Task: estimate the transition-state theory with Eckart tunneling on PW6B95-D3(BJ)//ωB97X-D3(BJ) result for the homogeneous gas reaction in which GaH₂(C₂H₅) and SiH₄ swap ligands to yield GaH₃ and SiH₃CH₂CH₃ (remark: not checked against measurements).
Answer: log₁₀[k∞(100 °C)/(cm³ molec⁻¹ s⁻¹)] -28.9, log₁₀[k∞(200 °C)/(cm³ molec⁻¹ s⁻¹)] -25.7, log₁₀[k∞(300 °C)/(cm³ molec⁻¹ s⁻¹)] -23.6 and log₁₀[k∞(400 °C)/(cm³ molec⁻¹ s⁻¹)] -22.0

Task: estimate the transition-state theory with Eckart tunneling on PW6B95-D3(BJ)//ωB97X-D3(BJ) result for the homogeneous gas-phase protolytic reaction between SiI₂(CH₃)₂ and HI producing SiI₃CH₃ and CH₄ (remark: the same calculation in ωB97M-V missed its lab check on rates).
Answer: log₁₀[k∞(100 °C)/(cm³ molec⁻¹ s⁻¹)] -38.6, log₁₀[k∞(200 °C)/(cm³ molec⁻¹ s⁻¹)] -33.3, log₁₀[k∞(300 °C)/(cm³ molec⁻¹ s⁻¹)] -29.8 and log₁₀[k∞(400 °C)/(cm³ molec⁻¹ s⁻¹)] -27.4

Task: estimate the transition-state theory with Eckart tunneling on r²SCAN-D4//ωB97X-D3(BJ) result for the gas-phase insertion SiBr4 + SiHCl → SiHBrClSiBr3 (remark: the same calculation in ωB97M-V missed its lab check on rates; may be far slower at low pressure).
Answer: log₁₀[k∞(100 °C)/(cm³ molec⁻¹ s⁻¹)] -12.9, log₁₀[k∞(200 °C)/(cm³ molec⁻¹ s⁻¹)] -13.2, log₁₀[k∞(300 °C)/(cm³ molec⁻¹ s⁻¹)] -13.3 and log₁₀[k∞(400 °C)/(cm³ molec⁻¹ s⁻¹)] -13.4

Q: What does transition-state theory with Eckart tunneling on PBE0-D3(BJ)//ωB97X-D3(BJ) give for the gas-phase protolysis NiCp2 + HBr → NiCpBr + CpH (remark: the same calculation in ωB97M-V missed its lab check on rates; part of the path wasn't followed, so the barrier may be higher)?
A: The log₁₀[k∞(100 °C)/(cm³ molec⁻¹ s⁻¹)] is -19.7, the log₁₀[k∞(200 °C)/(cm³ molec⁻¹ s⁻¹)] is -18.2, the log₁₀[k∞(300 °C)/(cm³ molec⁻¹ s⁻¹)] is -17.2 and the log₁₀[k∞(400 °C)/(cm³ molec⁻¹ s⁻¹)] is -16.5.

Task: estimate the transition-state theory with Eckart tunneling on PW6B95-D3(BJ)//ωB97X-D3(BJ) result for the homogeneous gas-phase protolytic reaction between In(CH₃)(OH)₂ and H₂O producing In(OH)₃ and CH₄ (remark: the same calculation in ωB97M-V missed its lab check on rates).
Answer: log₁₀[k∞(100 °C)/(cm³ molec⁻¹ s⁻¹)] -24.6, log₁₀[k∞(200 °C)/(cm³ molec⁻¹ s⁻¹)] -22.3, log₁₀[k∞(300 °C)/(cm³ molec⁻¹ s⁻¹)] -20.8 and log₁₀[k∞(400 °C)/(cm³ molec⁻¹ s⁻¹)] -19.6

Task: estimate the transition-state theory with Eckart tunneling on PBE0-D3(BJ)//ωB97X-D3(BJ) result for gas-phase silyl group transfer between VOCl₃ and Si₂Cl₆ producing VO(SiCl₃)Cl₂ and SiCl₄ (remark: not checked against measurements).
Answer: log₁₀[k∞(100 °C)/(cm³ molec⁻¹ s⁻¹)] -46.7, log₁₀[k∞(200 °C)/(cm³ molec⁻¹ s⁻¹)] -40.1, log₁₀[k∞(300 °C)/(cm³ molec⁻¹ s⁻¹)] -35.8 and log₁₀[k∞(400 °C)/(cm³ molec⁻¹ s⁻¹)] -32.8

Q: What does transition-state theory with Eckart tunneling on ωB97M-V//ωB97X-D3(BJ) give for the gas-phase protolysis Pt(NH2)3F3 + NH3 → Pt(NH2)4F2 + HF (remark: this method missed its lab check on rates; spin-contaminated; part of the path wasn't followed, so the barrier may be higher)?
A: The log₁₀[k∞(100 °C)/(cm³ molec⁻¹ s⁻¹)] is -23.5, the log₁₀[k∞(200 °C)/(cm³ molec⁻¹ s⁻¹)] is -21.7, the log₁₀[k∞(300 °C)/(cm³ molec⁻¹ s⁻¹)] is -20.5 and the log₁₀[k∞(400 °C)/(cm³ molec⁻¹ s⁻¹)] is -19.6.

Q: What does transition-state theory with Eckart tunneling on PW6B95-D3(BJ)//ωB97X-D3(BJ) give for the homogeneous gas-phase protolytic reaction between IrF₆ and H₂O₂ producing Ir(OOH)F₅ and HF (remark: the same calculation in ωB97M-V missed its lab check on rates; needs a change of spin, so may be far slower; overstated, as the saddle lies below the reactants; strong spin-orbit coupling is left out)?
A: The quartet-channel log₁₀[k_HPL/(cm³ molecule⁻¹ s⁻¹)] at 100 °C is -13.3, the quartet-channel log₁₀[k_HPL/(cm³ molecule⁻¹ s⁻¹)] at 200 °C is -13.0, the quartet-channel log₁₀[k_HPL/(cm³ molecule⁻¹ s⁻¹)] at 300 °C is -12.8 and the quartet-channel log₁₀[k_HPL/(cm³ molecule⁻¹ s⁻¹)] at 400 °C is -12.7.

Q: What does transition-state theory with Eckart tunneling on PW6B95-D3(BJ)//ωB97X-D3(BJ) give for the gas-phase oxidative addition Ir(CH2CHCH2)(CO)3 + N2H4 → Ir(CH2CHCH2)(NH2)2(CO)3 (remark: the same calculation in ωB97M-V missed its lab check on rates; may be far slower at low pressure)?
A: The log₁₀[k∞(100 °C)/(cm³ molec⁻¹ s⁻¹)] is -45.6, the log₁₀[k∞(200 °C)/(cm³ molec⁻¹ s⁻¹)] is -38.6, the log₁₀[k∞(300 °C)/(cm³ molec⁻¹ s⁻¹)] is -34.0 and the log₁₀[k∞(400 °C)/(cm³ molec⁻¹ s⁻¹)] is -30.8.

Q: What does transition-state theory with Eckart tunneling on ωB97M-V//ωB97X-D3(BJ) give for the protonolysis channel of the gas-phase TaBr₅ + HN(CH₃)₂ reaction leading to Ta(N(CH₃)₂)Br₄ + HBr (remark: this method missed its lab check on rates; part of the path wasn't followed, so the barrier may be higher)?
A: The log₁₀[k∞(100 °C)/(cm³ molec⁻¹ s⁻¹)] is -20.0, the log₁₀[k∞(200 °C)/(cm³ molec⁻¹ s⁻¹)] is -19.0, the log₁₀[k∞(300 °C)/(cm³ molec⁻¹ s⁻¹)] is -18.4 and the log₁₀[k∞(400 °C)/(cm³ molec⁻¹ s⁻¹)] is -17.9.

Q: What does transition-state theory with Eckart tunneling on PW6B95-D3(BJ)//ωB97X-D3(BJ) give for the gas-phase reaction Ru(C2H5)Cp(CO)2 + C6H5OH → Ru(OC6H5)Cp(CO)2 + C2H6 (second reactant: a molecular model of a phenolic hydroxyl; surface modeled: an oxidised carbon mask, or a resist) (remark: not checked against measurements)?
A: The log₁₀[k∞(100 °C)/(cm³ molec⁻¹ s⁻¹)] is -35.2, the log₁₀[k∞(200 °C)/(cm³ molec⁻¹ s⁻¹)] is -31.2, the log₁₀[k∞(300 °C)/(cm³ molec⁻¹ s⁻¹)] is -28.5 and the log₁₀[k∞(400 °C)/(cm³ molec⁻¹ s⁻¹)] is -26.6.

Task: estimate the transition-state theory with Eckart tunneling on r²SCAN-D4//ωB97X-D3(BJ) result for the gas-phase methyl/chloride exchange between (CH3C5H4)Pt(CH3)3 and SiCl₄, forming (CH3C5H4)Pt(CH3)2Cl and SiCl₃CH₃ (remark: not checked against measurements; part of the path wasn't followed, so the barrier may be higher).
Answer: log₁₀[k∞(100 °C)/(cm³ molec⁻¹ s⁻¹)] -39.4, log₁₀[k∞(200 °C)/(cm³ molec⁻¹ s⁻¹)] -34.4, log₁₀[k∞(300 °C)/(cm³ molec⁻¹ s⁻¹)] -31.1 and log₁₀[k∞(400 °C)/(cm³ molec⁻¹ s⁻¹)] -28.7

Q: What does transition-state theory with Eckart tunneling on r²SCAN-D4//ωB97X-D3(BJ) give for the gas-phase silylation Ir(acac)(cod) + SiH2Cl2 → Ir(SiHCl2)(cod) + Hacac (Hacac: acetylacetone (enol), acac: acetylacetonate, cod: 1,5-cyclooctadiene) (remark: not checked against measurements)?
A: The log₁₀[k∞(100 °C)/(cm³ molec⁻¹ s⁻¹)] is -22.1, the log₁₀[k∞(200 °C)/(cm³ molec⁻¹ s⁻¹)] is -19.1, the log₁₀[k∞(300 °C)/(cm³ molec⁻¹ s⁻¹)] is -17.4 and the log₁₀[k∞(400 °C)/(cm³ molec⁻¹ s⁻¹)] is -16.9.

Q: What does transition-state theory with Eckart tunneling on r²SCAN-D4//ωB97X-D3(BJ) give for the gas-phase insertion reaction of GeH₂ with SiH₂Cl₂ giving GeH₃SiHCl₂ (remark: the same calculation in ωB97M-V missed its lab check on rates; a lower saddle may exist; overstated, as the saddle lies below the reactants; may be far slower at low pressure)?
A: The log₁₀[k∞(100 °C)/(cm³ molec⁻¹ s⁻¹)] is -9.5, the log₁₀[k∞(200 °C)/(cm³ molec⁻¹ s⁻¹)] is -9.7, the log₁₀[k∞(300 °C)/(cm³ molec⁻¹ s⁻¹)] is -10.2 and the log₁₀[k∞(400 °C)/(cm³ molec⁻¹ s⁻¹)] is -10.6.

Task: estimate the transition-state theory with Eckart tunneling on PBE0-D3(BJ)//ωB97X-D3(BJ) result for the oxidative addition Cu(acac)(g) + CH₃OH(g) → CuH(CH₃O)(acac)(g) (acac: acetylacetonate) (remark: the same calculation in ωB97M-V missed its lab check on rates; may be far slower at low pressure).
Answer: log₁₀[k∞(100 °C)/(cm³ molec⁻¹ s⁻¹)] -28.6, log₁₀[k∞(200 °C)/(cm³ molec⁻¹ s⁻¹)] -25.7, log₁₀[k∞(300 °C)/(cm³ molec⁻¹ s⁻¹)] -23.8 and log₁₀[k∞(400 °C)/(cm³ molec⁻¹ s⁻¹)] -22.4

Task: estimate the transition-state theory with Eckart tunneling on CCSD(T)//ωB97X-D3(BJ) result for the homogeneous gas reaction in which HfH(CH₃O)₃ and SiH₄ swap ligands to yield HfH₂(CH₃O)₂ and SiH₃OCH₃ (remark: not checked against measurements; its basis overbinds saddles with such heavy atoms, so the barrier is probably too low).
Answer: log₁₀[k∞(100 °C)/(cm³ molec⁻¹ s⁻¹)] -22.3, log₁₀[k∞(200 °C)/(cm³ molec⁻¹ s⁻¹)] -19.2, log₁₀[k∞(300 °C)/(cm³ molec⁻¹ s⁻¹)] -17.9 and log₁₀[k∞(400 °C)/(cm³ molec⁻¹ s⁻¹)] -17.1

Q: What does transition-state theory with Eckart tunneling on PW6B95-D3(BJ)//ωB97X-D3(BJ) give for the gas-phase ligand exchange TiH(N(CH3)2)2Cl + SiH4 → TiH2(N(CH3)2)2 + SiH3Cl (remark: not checked against measurements; a lower saddle may exist; one step's saddle wasn't found in DFT)?
A: The log₁₀[k∞(100 °C)/(cm³ molec⁻¹ s⁻¹)] is -30.0, the log₁₀[k∞(200 °C)/(cm³ molec⁻¹ s⁻¹)] is -26.7, the log₁₀[k∞(300 °C)/(cm³ molec⁻¹ s⁻¹)] is -24.5 and the log₁₀[k∞(400 °C)/(cm³ molec⁻¹ s⁻¹)] is -22.9.

Q: What does transition-state theory with Eckart tunneling on PW6B95-D3(BJ)//ωB97X-D3(BJ) give for the gas-phase protolysis TaCp(CO)4 + PH3 → Ta(PH2)(CO)4 + CpH (remark: the same calculation in ωB97M-V missed its lab check on rates)?
A: The log₁₀[k∞(100 °C)/(cm³ molec⁻¹ s⁻¹)] is -42.8, the log₁₀[k∞(200 °C)/(cm³ molec⁻¹ s⁻¹)] is -36.6, the log₁₀[k∞(300 °C)/(cm³ molec⁻¹ s⁻¹)] is -32.5 and the log₁₀[k∞(400 °C)/(cm³ molec⁻¹ s⁻¹)] is -29.6.

Q: What does transition-state theory with Eckart tunneling on PW6B95-D3(BJ)//ωB97X-D3(BJ) give for the homogeneous gas-phase protolytic reaction between BBr₃ and CH₃CH(CH₃)OH producing BBr₂OCH(CH₃)₂ and HBr (remark: the same calculation in ωB97M-V missed its lab check on rates)?
A: The log₁₀[k∞(100 °C)/(cm³ molec⁻¹ s⁻¹)] is -15.9, the log₁₀[k∞(200 °C)/(cm³ molec⁻¹ s⁻¹)] is -15.8, the log₁₀[k∞(300 °C)/(cm³ molec⁻¹ s⁻¹)] is -15.7 and the log₁₀[k∞(400 °C)/(cm³ molec⁻¹ s⁻¹)] is -15.6.

Task: estimate the transition-state theory with Eckart tunneling on PW6B95-D3(BJ)//ωB97X-D3(BJ) result for the homogeneous gas reaction in which GaF₃ and SiH(CH₃)₃ swap ligands to yield GaHF₂ and SiF(CH₃)₃ (remark: not checked against measurements; overstated, as the saddle lies below the reactants).
Answer: log₁₀[k∞(100 °C)/(cm³ molec⁻¹ s⁻¹)] -11.7, log₁₀[k∞(200 °C)/(cm³ molec⁻¹ s⁻¹)] -12.3, log₁₀[k∞(300 °C)/(cm³ molec⁻¹ s⁻¹)] -12.7 and log₁₀[k∞(400 °C)/(cm³ molec⁻¹ s⁻¹)] -12.9

Task: estimate the transition-state theory with Eckart tunneling on ωB97M-V//ωB97X-D3(BJ) result for the homogeneous gas reaction in which WBr₅ and SiH₂I₂ swap ligands to yield WBr₄I and SiH₂BrI (remark: not checked against measurements; strong spin-orbit coupling is left out).
Answer: log₁₀[k∞(100 °C)/(cm³ molec⁻¹ s⁻¹)] -25.0, log₁₀[k∞(200 °C)/(cm³ molec⁻¹ s⁻¹)] -23.2, log₁₀[k∞(300 °C)/(cm³ molec⁻¹ s⁻¹)] -22.0 and log₁₀[k∞(400 °C)/(cm³ molec⁻¹ s⁻¹)] -21.1

Q: What does transition-state theory with Eckart tunneling on ωB97M-V//ωB97X-D3(BJ) give for the gas-phase ligand exchange W(CH3)3Cl3 + Al(CH3)3 → W(CH3)4Cl2 + Al(CH3)2Cl (remark: not checked against measurements; overstated, as the saddle lies below the reactants)?
A: The log₁₀[k∞(100 °C)/(cm³ molec⁻¹ s⁻¹)] is -12.2, the log₁₀[k∞(200 °C)/(cm³ molec⁻¹ s⁻¹)] is -13.0, the log₁₀[k∞(300 °C)/(cm³ molec⁻¹ s⁻¹)] is -13.5 and the log₁₀[k∞(400 °C)/(cm³ molec⁻¹ s⁻¹)] is -13.8.

Q: What does transition-state theory with Eckart tunneling on ωB97M-V//ωB97X-D3(BJ) give for the homogeneous gas-phase protolytic reaction between TiF₄ and PH₃ producing Ti(PH₂)F₃ and HF (remark: this method missed its lab check on rates)?
A: The log₁₀[k∞(100 °C)/(cm³ molec⁻¹ s⁻¹)] is -36.4, the log₁₀[k∞(200 °C)/(cm³ molec⁻¹ s⁻¹)] is -31.4, the log₁₀[k∞(300 °C)/(cm³ molec⁻¹ s⁻¹)] is -28.1 and the log₁₀[k∞(400 °C)/(cm³ molec⁻¹ s⁻¹)] is -25.8.

Task: estimate the transition-state theory with Eckart tunneling on PW6B95-D3(BJ)//ωB97X-D3(BJ) result for the homogeneous gas reaction in which BBr₂CH₃ and Al(CH₃)₃ swap ligands to yield BBr(CH₃)₂ and Al(CH₃)₂Br (remark: not checked against measurements; overstated, as the saddle lies below the reactants).
Answer: log₁₀[k∞(100 °C)/(cm³ molec⁻¹ s⁻¹)] -14.4, log₁₀[k∞(200 °C)/(cm³ molec⁻¹ s⁻¹)] -14.5, log₁₀[k∞(300 °C)/(cm³ molec⁻¹ s⁻¹)] -14.6 and log₁₀[k∞(400 °C)/(cm³ molec⁻¹ s⁻¹)] -14.6